Calculated properties

Crystal & Symmetry & Functional & Formation energy per atom [eV atom⁻¹] \\
\hline
tetragonal Ga-Al compound GaAl & I4_1/amd, No. 141 & DFT (r2SCAN) & 0.1 \\
Y2O2(CO3) & C2/c & DFT (r2SCAN) & -3.1 \\
trigonal Ba-Ir-In compound Ba2IrIn6 & P-3m1, No. 164 & DFT (r2SCAN) & -0.5 \\
Ca2NiSn6 & Amm2 & DFT (r2SCAN) & -0.4 \\
Mg2Ir2Si3 & C2/m & DFT (r2SCAN) & -0.6 \\
Hf3Pd2ZnAl3 & P-62m & DFT (r2SCAN) & -0.6 \\
tetragonal Zn-Ga compound ZnGa5 & P4/mmm, No. 123 & DFT (r2SCAN) & 0.1 \\
tetragonal Ti-Ta-W compound TiTaW6 & P4/mmm, No. 123 & DFT (r2SCAN) & -0.1 \\
Ba4ZnTiTa2O12 & I41/amd & DFT (r2SCAN) & -3.2 \\
tetragonal Y2Pd2Pt4B (yttrium palladium platinum boride) & I4/mmm, No. 139 & DFT (r2SCAN) & -1.0 \\
orthorhombic W-Rh-Cu compound WRh2Cu & Pmmn, No. 59 & DFT (r2SCAN) & -0.2 \\
monoclinic VF3·2H2O & P2_1/c, No. 14 & r²SCAN+U+rVV10 & -1.9 \\